Formula, Space group, Method, Remark, Calculated onset–gap separation (E_onset − E_gap) [eV], Direct optical absorption onset E_onset at 10 μm⁻¹ [eV], α_direct at λ = 589 nm [per μm], Theoretical maximum power conversion efficiency of a 0.5 μm thick solar cell from direct absorption [%]
antimony sulfide, P-1, r²SCAN+rVV10 shifted to the HSE06 gap, -, 0.35, 3.00, 0.00, 6.3
PrH2I, R-3m, r²SCAN+rVV10 shifted to the HSE06 gap, 4f levels left out, 0.28, 2.69, 0.00, 7.9